Simulation summary

Ga$_{5}$Hf$_{2}$ [P4/mbm, no. 127], (100) surface plane, 4.7 Å thin film; PBEsol; surface energy: 1.66 J/m²
CaPtSn [P-62m], (10-10) surface, 6.4 Å film; PBEsol; calculated band gap: 0.00 eV
Zn$_{4}$Cu$_{4}$Ca, thin film exposing the (101) face, ~11 Å thick, indexed on the ordered crystal's axes, outermost Cu replaced by Li; r2SCAN; density of states within about 0.2 eV of the Fermi level: 0.434 states/eV per atom
Ga$_{2}$Ni$_{2}$LaMg [P-3m1, no. 164], (11-20) surface plane, 8.4 Å thin film; HSE12s; work function: 3.78 eV
CuThAsO [P4/nmm, no. 129], (100) surface plane, 7.9 Å thin film; r2SCAN+rVV10 (remark: doubtful: it includes the strain energy of another functional's geometry); surface energy: 1.61 J/m²
MoSr$_{3}$O$_{6}$ [R-3, no. 148], neutral missing O atom (site 1 of 2), relative to the pure elements, supercell of 40 atoms; PBEsol; formation energy: 5.49 eV
AgZn$_{7}$La$_{2}$ [Amm2, no. 38]; PET-OMat-S (machine-learned potential); elastic Debye temperature: 175.8 K
PbTe$_{2}$ [I4/mcm, no. 140], (100) surface plane, 13.8 Å thin film; r2SCAN; electron affinity: 4.60 eV
Sn$_{4}$Ca$_{4}$Sr$_{3}$Ba [Pm, no. 6]; PBEsol (remark: doubtful: the gap is so narrow that the bands may be inverted); hole mass (harmonic mean over directions): 0.334 m_e
InAl6Sb7 [R3m]; HSE06; calculated widest gap near the Fermi level: 1.446 eV; calculated gap between filled and empty levels: 1.446 eV
yttrium scandate [R-3, no. 148], neutral missing Sc atom, relative to the pure elements, supercell of 40 atoms; r2SCAN+rVV10 (remark: doubtful: it includes the strain energy of another functional's geometry); formation energy: 14.44 eV
La9In3C2 [P-3m1], neutral N interstitial, 28-atom cell, from the pure elements; PET-OMAD-S (machine-learned potential); formation energy: -2.21 eV